Calculated properties

Compound & Space group & Case & Theory & Remark & Ionization potential [eV] \\
\hline
monoclinic Ba2ErCl7 (barium erbium chloride) & P2_1/c & (010) face, Cl termination above Ba, from the bulk band edges & HSE06 & 4f levels left out & 7.8 \\
monoclinic AgScS2O8 (110) & C2/m & O termination above S and O, from the bulk band edges & r2SCAN & - & 8.8 \\
skutterudite Co2Ge3S3 (11-20) & - & Ge2S2 termination above Co4Ge2S2, from the bulk band edges & HSE06 & - & 5.0 \\
Ba2SnTe2Se2 & P21/m & (10-1) surface, ending in Ba over Te, from the bulk band edges & r2SCAN+rVV10 & - & 4.3 \\